{"compound": "MgZnAl4O8", "space_group": "F-43m, no. 216", "method": "MS2", "remark": "doubtful: it includes the strain energy of another functional's geometry", "ΔH_mix relative to ZnAl2O4 (Fd-3m) and MgAl2O4 (Fd-3m) [meV/atom]": -1.859}